DFT results

a-Ga-Zn-O (cation ratio Ga:Zn = 1:1), O atom (bonded to 2 Ga and 2 Zn; 3.63 Å from the defect) at interstitial H (charge -1; as H on metal; nearest metals Zn at 1.7 Å, Zn at 1.7 Å, Ga at 2.6 Å, Ga at 3.0 Å and Zn at 3.4 Å); LAK on r2SCAN geometries (remark: such values missed their lab check; a learned potential made the glass; the structure isn't a minimum in HSE06; usually not the lowest form at this charge); C_Q(¹⁷O): -3.19 MHz
amorphous Ga-Zn oxide (Ga:Zn = 1:2), O atom (bonded to 1 Ga and 3 Zn; to 4 Zn without the defect; 3.75 Å from the defect) at interstitial H (charge +1; as a hydroxyl; nearest metals Zn at 2.3 Å, Zn at 2.4 Å, Ga at 2.6 Å, Zn at 2.7 Å and Zn at 3.1 Å); HSE06 on r2SCAN geometries (remark: such values missed their lab check; a learned potential made the glass; includes a lasting rearrangement of the glass); C_Q(¹⁷O): -2.17 MHz
a-In-Zn-O (cation ratio In:Zn = 2:1), O atom (bonded to 3 In and 1 Zn at 2.06 to 2.37 Å), non-defective cell, melt-quench realization 6; r²SCAN (remark: such values missed their lab check; a learned potential made the glass); C_Q(¹⁷O): 2.45 MHz; η (EFG): 0.52
a-InGaZnO$_{4}$ cooled at a rate of 3 × 10¹² K/s, O atom (neighbours Ga at 1.84 Å (which has 4 O), In at 2.16 Å (4 O), In at 2.19 Å (6 O), In at 2.44 Å (6 O); 2.66 Å from the defect) at an O vacancy (charge +2; the missing O was bonded to 2 In, 1 Ga and 1 Zn; nearest metals Zn at 2.3 Å, Ga at 2.3 Å, In at 2.4 Å, In at 2.4 Å and Zn at 3.7 Å); HSE06 on r2SCAN geometries (remark: such values missed their lab check; a learned potential made the glass); C_Q(¹⁷O): -3.07 MHz; η (EFG): 0.14
a-In-Ga-O (cation ratio In:Ga = 3:1), O atom (bonded to 2 In and 1 Ga at 1.86 to 2.16 Å), non-defective cell, melt-quench realization 7; HSE06 on r2SCAN geometries (remark: such values missed their lab check; a learned potential made the glass); C_Q(¹⁷O): 4.76 MHz
a-InGaZnO (In:Ga:Zn = 3:1:1), O atom (neighbours In at 2.09 Å (which has 6 O), In at 2.12 Å (5 O), In at 2.23 Å (5 O), In at 2.53 Å (5 O); 2.55 Å from the defect) at interstitial H (charge -1; as H on metal; nearest metals In at 1.8 Å, In at 2.0 Å, Ga at 3.2 Å, Zn at 3.3 Å and Ga at 3.5 Å); LAK on r2SCAN geometries (remark: such values missed their lab check; a learned potential made the glass; usually not the lowest form at this charge); C_Q(¹⁷O): 2.19 MHz; η (EFG): 0.34
a-InGaZnO (In:Ga:Zn = 1:2:1), O atom (bonded to 2 Ga and 1 Zn; 3.63 Å from the defect) at interstitial H (charge -1; as a hydroxyl; nearest metals In at 2.5 Å, Zn at 2.6 Å, In at 2.7 Å, In at 2.7 Å and Zn at 2.8 Å); r²SCAN (remark: such values missed their lab check; a learned potential made the glass; it may ionize in a larger cell; metals trap two of the electrons, and in HSE06 such forms are almost never as stable as charge +1; includes a lasting rearrangement of the glass); C_Q(¹⁷O): 5.03 MHz; η (EFG): 0.46
a-InGaZnO (In:Ga:Zn = 1:1:4), O atom (bonded to 1 Ga and 3 Zn at 1.93 to 2.07 Å), non-defective cell, melt-quench realization 6; r²SCAN (remark: such values missed their lab check; a learned potential made the glass); C_Q(¹⁷O): 1.67 MHz; η (EFG): 0.58
a-Ga-Zn-O (cation ratio Ga:Zn = 5:1), O atom (neighbours Ga at 1.81 Å (which has 4 O), Ga at 1.83 Å (5 O), Zn at 2.12 Å (5 O); 2.91 Å from the defect) at an O vacancy holding one H (charge +1; as H on metal; the missing O was bonded to 3 Ga; nearest metals Ga at 1.7 Å, Ga at 2.7 Å, Ga at 2.8 Å, Ga at 3.1 Å and Ga at 3.4 Å); r²SCAN (remark: such values missed their lab check; a learned potential made the glass); C_Q(¹⁷O): -5.12 MHz; η (EFG): 0.82
a-InGaZnO (In:Ga:Zn = 1:4:1), O atom (bonded to 2 Ga and 1 Zn; 3.63 Å from the defect) at interstitial H (charge +1; as a hydroxyl; nearest metals Ga at 2.5 Å, Ga at 2.6 Å, Ga at 2.6 Å, Ga at 3.1 Å and Ga at 3.2 Å); HSE06 on r2SCAN geometries (remark: such values missed their lab check; a learned potential made the glass); C_Q(¹⁷O): 5.75 MHz
a-InGaZnO (In:Ga:Zn = 2:1:1), O atom (bonded to 2 In, 1 Ga and 1 Zn at 1.89 to 2.43 Å), non-defective cell, melt-quench realization 8; r²SCAN (remark: such values missed their lab check; a learned potential made the glass); C_Q(¹⁷O): -2.91 MHz; η (EFG): 0.22
amorphous In2O3, O atom (bonded to 4 In at 2.16 to 2.24 Å), defect-free, quenched sample 7; r²SCAN (remark: such values missed their lab check; a learned potential made the glass); C_Q(¹⁷O): 2.98 MHz; η (EFG): 0.69
amorphous In-Ga-Zn oxide (In:Ga:Zn = 2:1:3), O atom (neighbours Ga at 1.84 Å (which has 4 O), Zn at 2.01 Å (3 O), Zn at 2.07 Å (4 O), In at 2.23 Å (6 O); 2.29 Å from the defect) at an O vacancy (charge +2; the missing O was bonded to 1 Ga and 2 Zn; nearest metals Zn at 2.0 Å, Ga at 2.4 Å, Zn at 2.7 Å, Zn at 2.8 Å and Ga at 3.3 Å); r²SCAN (remark: such values missed their lab check; a learned potential made the glass; includes a lasting rearrangement of the glass); C_Q(¹⁷O): -2.61 MHz; η (EFG): 0.31
amorphous In-Ga-Zn oxide (In:Ga:Zn = 4:1:1), O atom (bonded to 2 In, 1 Ga and 1 Zn; 2.83 Å from the defect) at interstitial H (charge -1; as H on metal; nearest metals Zn at 1.7 Å, In at 1.8 Å, Ga at 2.8 Å, In at 3.3 Å and In at 3.4 Å); HSE06 on r2SCAN geometries (remark: such values missed their lab check; a learned potential made the glass; usually not the lowest form at this charge); C_Q(¹⁷O): -2.65 MHz
a-In-Ga-O (cation ratio In:Ga = 1:2), O atom (bonded to 3 Ga; 2.74 Å from the defect) at an O vacancy holding one H (charge -1; as H on metal; the missing O was bonded to 2 In and 2 Ga; nearest metals In at 1.8 Å, Ga at 2.0 Å, In at 2.1 Å, Ga at 2.5 Å and Ga at 3.7 Å); LAK on r2SCAN geometries (remark: such values missed their lab check; a learned potential made the glass; metals trap two of the electrons, and in HSE06 such forms are almost never as stable as charge +1); C_Q(¹⁷O): 5.36 MHz
a-InGaZnO (In:Ga:Zn = 1:1:2), O atom (bonded to 1 Ga and 3 Zn; 3.01 Å from the defect) at an O vacancy (charge +2; the missing O was bonded to 1 Ga and 3 Zn; nearest metals Zn at 2.2 Å, Zn at 2.3 Å, Zn at 2.3 Å, Ga at 2.7 Å and Zn at 3.2 Å); LAK on r2SCAN geometries (remark: such values missed their lab check; a learned potential made the glass); C_Q(¹⁷O): 2.22 MHz
a-In-Zn-O (cation ratio In:Zn = 1:5), O atom (bonded to 1 In and 3 Zn; 3.00 Å from the defect) at an O vacancy (charge +2; the missing O was bonded to 1 In and 3 Zn; nearest metals Zn at 2.2 Å, In at 2.3 Å, Zn at 2.3 Å, Zn at 2.5 Å and Zn at 3.3 Å); LAK on r2SCAN geometries (remark: such values missed their lab check; a learned potential made the glass); C_Q(¹⁷O): -2.04 MHz
amorphous In-Ga-Zn oxide (In:Ga:Zn = 1:3:2), O atom (bonded to 1 In, 2 Ga and 1 Zn; 2.54 Å from the defect) at interstitial H (charge -1; as H on metal; nearest metals Ga at 1.6 Å, Zn at 1.8 Å, Ga at 3.1 Å, In at 3.2 Å and Ga at 3.3 Å); LAK on r2SCAN geometries (remark: such values missed their lab check; a learned potential made the glass; usually not the lowest form at this charge); C_Q(¹⁷O): 1.35 MHz
a-Ga-Zn-O (cation ratio Ga:Zn = 2:1), O atom (bonded to 2 Ga and 1 Zn; 2.72 Å from the defect) at an O vacancy holding one H (charge +1; as H on metal; the missing O was bonded to 2 Ga and 1 Zn; nearest metals Ga at 1.7 Å, Zn at 3.0 Å, Ga at 3.0 Å, Ga at 3.2 Å and Ga at 3.5 Å); LAK on r2SCAN geometries (remark: such values missed their lab check; a learned potential made the glass; includes a lasting rearrangement of the glass); C_Q(¹⁷O): 4.07 MHz
a-In-Zn-O (cation ratio In:Zn = 1:2), O atom (bonded to 1 In and 3 Zn; 2.74 Å from the defect) at an O vacancy (charge +2; the missing O was bonded to 2 In and 2 Zn; nearest metals In at 2.2 Å, Zn at 2.2 Å, In at 2.3 Å, Zn at 2.8 Å and Zn at 3.4 Å); HSE06 on r2SCAN geometries (remark: such values missed their lab check; a learned potential made the glass; the sign means little, as η is near 1); C_Q(¹⁷O): 1.95 MHz
a-In-Zn-O (cation ratio In:Zn = 1:1), O atom (bonded to 3 In and 1 Zn; 3.96 Å from the defect) at interstitial H (charge +1; as a hydroxyl; nearest metals In at 2.6 Å, In at 2.7 Å, In at 2.7 Å, In at 2.8 Å and In at 2.9 Å); LAK on r2SCAN geometries (remark: such values missed their lab check; a learned potential made the glass); C_Q(¹⁷O): -2.35 MHz
a-In-Zn-O (cation ratio In:Zn = 5:1), O atom (of a hydroxyl; neighbours In at 2.12 Å (which has 6 O), In at 2.24 Å (4 O), In at 2.50 Å (6 O); H at 1.003 Å; 1.0 Å from the defect) at interstitial H (charge -1; as a hydroxyl; nearest metals Zn at 2.4 Å, In at 2.6 Å, In at 2.9 Å, In at 3.0 Å and In at 3.0 Å); r²SCAN (remark: such values missed their lab check; a learned potential made the glass; the structure isn't a minimum in HSE06; it may ionize in a larger cell; metals trap two of the electrons, and in HSE06 such forms are almost never as stable as charge +1; includes a lasting rearrangement of the glass); C_Q(¹⁷O): -4.62 MHz; η (EFG): 0.51
Ga$_{2}$O$_{3}$ in the amorphous phase, O atom (bonded to 4 Ga; 3.47 Å from the defect) at an O vacancy (charge 0; the missing O was bonded to 3 Ga; nearest metals Ga at 1.4 Å, Ga at 1.8 Å, Ga at 2.2 Å, Ga at 2.8 Å and Ga at 3.0 Å); r²SCAN (remark: such values missed their lab check; a learned potential made the glass); C_Q(¹⁷O): 2.38 MHz; η (EFG): 0.62
amorphous In-Ga oxide (In:Ga = 1:5), O atom (bonded to 1 In and 2 Ga; 3.72 Å from the defect) at an O vacancy with one H 3.0 Å away (charge -1; as H on metal; the missing O was bonded to 3 Ga; the metals nearest to the vacant site are Ga at 1.4 Å, Ga at 1.7 Å, Ga at 2.2 Å, Ga at 3.5 Å and Ga at 3.5 Å); HSE06 on r2SCAN geometries (remark: such values missed their lab check; a learned potential made the glass; metals trap two of the electrons, and in HSE06 such forms are almost never as stable as charge +1; includes a lasting rearrangement of the glass); C_Q(¹⁷O): 4.38 MHz